Task: estimate the LAK ΔSCF on r2SCAN geometries result for gallium zinc oxide (amorphous, 1 Ga per 5 Zn) (quenched sample no. 3, free of defects) (remark: such values missed their lab check; a learned potential made the glass).
Answer: average O 1s − Ga 2p core-level binding energy difference minus that of crystalline β-Ga2O3 -0.19 eV and shift in the average binding-energy separation (O 1s minus Zn 2p) with respect to crystalline ZnO -0.25 eV